First-principles data

Mg2TaPd9 (space group P4/mmm), neutral Pd vacancy (site 4 of 4), 24-atom cell, from the pure elements by r2SCAN+SOC (remark: doubtful: it includes the strain energy of another functional's geometry) => E_form 1.83 eV
InGa₂AlAs₄ (space group Amm2, orthorhombic), neutral V_{Ga}, pure-element reservoirs, 64-atom supercell by DFT-r2SCAN (remark: doubtful) => E_form 3.69 eV
HfNiZn11 (space group P-1), neutral O interstitial, 26-atom cell, from the pure elements by r2SCAN+rVV10 => E_form -1.61 eV
Ba₂AgZn₄Al₃ (space group P-4m2, tetragonal), neutral Agᵢ, pure-element reservoirs, 40-atom supercell by DFT-HSE06 (remark: doubtful: it includes the strain energy of another functional's geometry) => E_form 1.05 eV
SbSeCl (space group P21/m), neutral Se vacancy, 24-atom cell, from the pure elements by r2SCAN+D3(BJ) (remark: doubtful: it relaxed to a cell whose proportions differ from the given one's by over 8%) => E_form 1.11 eV
MgCd5S6 (space group R3), neutral F interstitial, 24-atom cell, from the pure elements by DFT-PBEsol => E_form -1.59 eV
indium arsenate (InAsO₄) (space group Cmcm, orthorhombic), neutral V_{As}, pure-element reservoirs, 36-atom supercell by DFT-r2SCAN => E_form 8.75 eV
Li2MnTeO6 (space group C2), neutral Te-on-Li antisite (6-fold site), 30-atom cell, from the pure elements by DFT-PBEsol => E_form 6.06 eV